Computed values

Task: estimate the QSGW result for Sr(SCN)2 (C2/m).
Answer: calculated E$_{g}$ 6.84 eV

Task: estimate the r2SCAN result for Th$_{2}$RhAu (P-6m2).
Answer: calculated E$_{g}$ 0.00 eV